Computed values

When gaseous HCS⁻ (singlet, anion of: thioformyl radical) is calculated with PBE0-D3(BJ)//ωB97X-D3(BJ), the ΔE_elec(triplet − singlet) is 0.22 eV.
When gaseous RuCl3Br (name: bromotrichlororuthenium) is calculated with ωB97M-V//ωB97X-D3(BJ) (remark: a ground state's spin is unsure), the ΔE_elec(triplet − singlet) is 0.30 eV and the electronic energy difference E(quintet) − E(singlet) is 0.32 eV.
When gaseous WH2Cl3⁺ (singlet, cation of: trichlorodihydridotungsten) is calculated with B2GP-PLYP-D3(BJ)//ωB97X-D3(BJ), the ΔE_elec(triplet − singlet) is 0.52 eV.
We ran B2GP-PLYP-D3(BJ)//ωB97X-D3(BJ) on gaseous Rh(acac)2⁺ (singlet, cation of: bis(acetylacetonato)rhodium) (remark: a ground state's spin is unsure) and found that its ΔE_elec(triplet − singlet) is 0.09 eV.
We ran ωB97M-V//ωB97X-D3(BJ) on gaseous Pt(MeCp)Me (name: methyl(methylcyclopentadienyl)platinum) (remark: a ground state's spin is unsure) and found that its ΔE_elec(triplet − singlet) is 0.14 eV.
When gaseous RuOF3⁻ (singlet, anion of: trifluorooxoruthenium) is calculated with ωB97M-V//ωB97X-D3(BJ) (remark: a ground state's spin is unsure), the ΔE_elec(triplet − singlet) is 0.27 eV and the electronic energy difference E(quintet) − E(singlet) is 0.46 eV.
When gaseous Rh(hfac)(C2H4) (name: (ethylene)(hexafluoroacetylacetonato)rhodium) is calculated with r²SCAN-D4//ωB97X-D3(BJ), the ΔE_elec(triplet − singlet) is 0.34 eV.
When gaseous TaFCl2 (name: dichlorofluorotantalum) is calculated with PBE0-D3(BJ)//ωB97X-D3(BJ) (remark: a ground state's spin is unsure), the ΔE_elec(triplet − singlet) is -0.01 eV.
We ran ωB97M-V//ωB97X-D3(BJ) on gaseous ZrCl2(OtBu)⁻ (singlet, anion of: (tert-butoxo)dichlorozirconium) and found that its ΔE_elec(triplet − singlet) is 0.28 eV.
We ran B2GP-PLYP-D3(BJ)//ωB97X-D3(BJ) on gaseous MoBr5⁺ (singlet, cation of: molybdenum pentabromide) (remark: a ground state's spin is unsure) and found that its ΔE_elec(triplet − singlet) is 0.70 eV.
When gaseous Hf(NMe2)⁺ (singlet, cation of: (dimethylamido)hafnium) is calculated with B2GP-PLYP-D3(BJ)//ωB97X-D3(BJ), the ΔE_elec(triplet − singlet) is 0.55 eV.
We ran ωB97M-V//ωB97X-D3(BJ) on gaseous Ru(CO)2(N2) (name: dicarbonyl(dinitrogen)ruthenium) and found that its ΔE_elec(triplet − singlet) is 0.36 eV.